First-principles data

Formula	Space group	Theory	r2SCAN resistivity of a square wire of width 8 nm at 300 K [μΩ-cm]
cadmium titanium nitride (CdTi4N3)	P6_3/mmc	DFT (r2SCAN)	54.5
Ti2TaSi6	C222	DFT (r2SCAN)	26.1
HfZr2N	Cmc21	DFT (r2SCAN)	49.4